Simulation summary

- polar orthorhombic (Pca21) HfO2 with Ga on 12.5% of the cation sites and Nb on 12.5% of the cation sites, stress-free, one quasi-random Hf24Ga4Nb4O64 cell, single domain, axis 1 the long one and 3 along the polarization as counted from fluorite: r2SCAN+rVV10 (remark: functionals disagree widely) clamped-ion piezoelectric coefficient e33 0.58 C/m², ionic contribution to the piezoelectric coefficient e33 -2.44 C/m²
- wurtzite-structure AlN containing 8.33 at.% magnesium and 8.33 at.% titanium relative to total cations, (0001) thin film under +1% biaxial strain, one quasirandom Al$_{40}$Mg$_4$Ti$_4$N$_{48}$ supercell, monodomain state: r2SCAN+rVV10 clamped-ion piezoelectric coefficient e33 -0.42 C/m², ionic contribution to the piezoelectric coefficient e33 2.51 C/m², clamped-ion component C33 of the elastic tensor 416 GPa
- magnesium-doped Hf$_{0.5}$Zr$_{0.5}$O$_2$ in the polar Pca2_1 phase, Mg on 3.12% of cation sites with compensating V_O on 1.56% of O sites, 0 GPa, Zr$_{16}$Hf$_{15}$MgO$_{63}$ quasirandom supercell, single configuration, single domain, 1-axis on the long axis, 3-axis on the polarization vector as defined from cubic fluorite: r2SCAN+rVV10 clamped-ion piezoelectric coefficient e33 0.60 C/m², ionic contribution to the piezoelectric coefficient e33 -1.94 C/m², clamped-ion component C33 of the elastic tensor 433 GPa
- polar orthorhombic (space group No. 29) Hf$_{0.5}$Zr$_{0.5}$O$_2$ co-substituted with Gd (12.5% of cation sites) and Ce (6.25% of cation sites) plus compensating O-site vacancies (3.12% of O sites), 0 GPa, Hf$_{13}$Zr$_{13}$Gd$_4$Ce$_2$O$_{62}$ quasirandom supercell, single configuration, single domain, 1-axis on the long axis, 3-axis on the polarization vector as defined from cubic fluorite: r2SCAN+rVV10 (remark: the polar phase is strongly distorted; a more distorted form of the stress-free polar phase is lower; functionals disagree widely) clamped-ion piezoelectric coefficient e33 0.40 C/m², ionic contribution to the piezoelectric coefficient e33 -1.60 C/m²
- polar orthorhombic (Pca21) Hf0.5Zr0.5O2 with Al on 6.25% of the cation sites, Ce on 3.12% of the cation sites and compensating vacancies on 1.56% of the O sites, stress-free, one quasi-random Zr15Hf14Al2CeO63 cell, single domain, axis 1 the long one and 3 along the polarization as counted from fluorite: r2SCAN+rVV10 clamped-ion piezoelectric coefficient e33 0.59 C/m², ionic contribution to the piezoelectric coefficient e33 -2.33 C/m², clamped-ion component C33 of the elastic tensor 431 GPa
- Sc-substituted wurtzite AlN (16.7% of all cation sites) with neighboring c-plane cation layers filled one by one, single-domain configuration, supercell of Al$_{40}$Sc$_8$N$_{48}$, σ$_{ij}$ = 0 for all components: r2SCAN+rVV10 clamped-ion piezoelectric coefficient e33 -0.51 C/m², ionic contribution to the piezoelectric coefficient e33 2.06 C/m², clamped-ion component C33 of the elastic tensor 418 GPa
- wurtzite GaN with Sb on 25% of the cation sites, stress-free, one quasi-random Ga36Sb12N48 cell, single domain: r2SCAN+rVV10 (remark: functionals disagree widely) clamped-ion piezoelectric coefficient e33 -1.04 C/m², ionic contribution to the piezoelectric coefficient e33 0.73 C/m²
- magnesium-doped HfO$_2$ in the polar Pca2_1 phase, Mg on 3.12% of cation sites with compensating V_O on 1.56% of O sites, (001) film, -3% biaxial strain, Hf$_{31}$MgO$_{63}$ SQS cell, single domain, axis 1 = long axis, axis 3 ∥ P (fluorite reference): r2SCAN+rVV10 clamped-ion piezoelectric coefficient e33 0.65 C/m², ionic contribution to the piezoelectric coefficient e33 -0.94 C/m², clamped-ion component C33 of the elastic tensor 475 GPa